Calculated properties

Formula, Space group, Case, Method, Remark, Result
Ag2AuTlTiTe4, P-42m, -, optB88-vdW, without LO-TO splitting, highest-frequency Γ mode without LO–TO splitting 251 cm⁻¹
In6Cd2Sr2O12Te, "Fmm2, No. 42", -, TM, -, E_f -1.52 eV per atom
Cu2La4O, "I4/mmm, No. 139", -, DFT-PBEsol, -, unit cell dimension a 4.915 angstrom; c lattice constant 14.21 angstrom; ρ 6.761 g/cm³; mean nearest-neighbour distance 2.596 angstrom
Ga3P2As, P3m1, -1.5% biaxial strain in the (0001) plane, DFT (LDA), -, calculated Eg^dir 1.171 eV
InCd2PN4, "Pmn21, No. 31", -, SOGGA11-X, -, calculated energy band gap 3.36 eV
RuTa2, "I4/mmm, No. 139", -, HSEsol, -, lowest Γ-point phonon frequency excluding acoustic modes (imaginary reported as negative) 158.5 cm⁻¹
ZrTiMoLi, F-43m, -, DFT-PBEsol, -, DOS within ~0.2 eV of EF 0.721 states/eV per atom; mean Fermi velocity ⟨vF⟩ 3.828 10⁵ m/s; Hill-averaged shear modulus GH 39.13 GPa; Hill Young's modulus EH 105.8 GPa; single-crystal elastic constant C11 175.0 GPa; single-crystal elastic constant C12 90.50 GPa
Hg2Cd5S6Se, "Imm2, No. 44", -2% uniaxial strain along [100], Stillinger-Weber (force field), -, "E_strain 2.922 meV per atom; uniaxial stress (+ tensile, − compressive) -1.843 GPa"
Hg2Be2STe3, "Pmm2, No. 25", -, PET-MAD-S 1.6 (machine-learned potential), without LO-TO splitting, highest-frequency Γ mode without LO–TO splitting 476 cm⁻¹
CdCu2GeS2Te2, "C2, No. 5", -, DFT-r2SCAN, -, V/N 23.9 Å³ per atom
NbTaSrCa2BaO9, "P3m1, No. 156", -, N12, -, "orientationally averaged electronic relative permittivity εr,∞ 3.778; polarization-averaged long-wavelength refractive index 1.944; Δn (ne − no) -0.189"
PbNi4Sc, "Cmmm, No. 65", -, BEEF-vdW, -, V/N 15.5 Å³ per atom
BiInSe, "P21/m, No. 11", -, DFT (LDA), -, bulk elastic modulus 24 GPa
AgNiP, F-43m, -, DFT-PBEsol, -, ρ(300 K) 17.4 μΩ-cm
InGeI2Br, "Cm, No. 8", -, DFT-r2SCAN, -, mean first-shell distance ⟨R⟩ for the Ge site 2.917 angstrom
Li2AgAsS4, I-42m, -, DFT-HSE06, -, calculated energy band gap 2.59 eV